Computed values

When a Cu interstitial in Mg$_5$Sc$_{10}$Zr$_2$Te$_{21}$Se$_3$ (#156) is calculated with r2SCAN+rVV10, the change in total magnetic moment of the cell on adding one Cu atom is 0.47 μ_B.

When a Cu interstitial in Li$_2$PbHgTe$_4$ (#121) is calculated with r2SCAN+rVV10, the change in total magnetic moment of the cell on adding one Cu atom is 0.00 μ_B.